| Compound | Space group | Case | Functional | Remark | Surface energy [J/m2] |
|---|---|---|---|---|---|
| ScGa3Al2 (111) | P-4m2 | - | r2SCAN | - | 0.88 |
| BiNbO5 (111) | Cc | - | r2SCAN | may be polar | 0.70 |
| Ca3SiO | Pm-3m | (211) surface | r²SCAN+rVV10 | - | 1.18 |
| Hg5In2S8 (001) | I-4m2 | - | r²SCAN+rVV10 | - | 0.36 |
| BeSb2O6 | P42/mnm | (100) surface | r2SCAN | - | 1.11 |
| ScZr2V3N3 (001) | P4/mmm | - | r2SCAN | - | 1.49 |
| NiV3O6 (01-12) | R3 | - | r2SCAN | - | 1.30 |
| Ag2Mg7SnTe10 | P2 | (10-2) surface | r²SCAN+rVV10 | - | 0.44 |
| BaCaSb (001) | I4/mmm | - | r²SCAN+rVV10 | - | 0.39 |
| La2Th2O7 (331) | Fd-3m | different surface termination | r²SCAN+rVV10 | - | 0.98 |
| Li4WO5 (111) | C2/c | - | r2SCAN | - | 0.57 |
| Y3InO6 (0001) | R-3 | - | r2SCAN | - | 1.45 |